| Crystal | Space group | Case | Theory | Remark | ¹⁷O principal hyperfine coupling constant (smallest in magnitude) [MHz] | Principal component of A(¹⁷O) with the second-largest magnitude [MHz] | ¹⁷O principal hyperfine coupling constant (largest in magnitude) [MHz] | Core spin-polarisation contribution to A_iso(¹⁷O) [MHz] |
|---|---|---|---|---|---|---|---|---|
| corundum (Al2O3) | - | missing aluminum atom adjacent to substitutional chlorine on the oxygen site, charge +1, spin 1/2, about C1 symmetry, nucleus: O with 4 Al at 1.87 to 2.00 Å, 2.33 Å from the atom with the most spin | HSE06 | the ground state is unsure | -3.29 | -3.35 | -38.5 | 9.39 |
| alpha-quartz SiO2 | P3221 | N on O's site next to N on O's site, charge +1, spin 1/2, about C1 symmetry, nucleus: O with 2 Si at 1.59 to 1.64 Å, 3.59 Å from the atom with the most spin | HSE06 | - | -11.4 | -11.6 | -17.6 | 1.20 |
| monoclinic HfO2 | - | substitutional yttrium on the hafnium site, charge +1, spin 1, about C1 symmetry, nucleus: O with 3 Hf at 2.09 to 2.25 Å and 1 O at 2.38 Å, 3.87 Å from the atom with the most spin | HSE06 | a lower, rearranged state exists | 11.4 | 11.9 | -97.6 | 31.2 |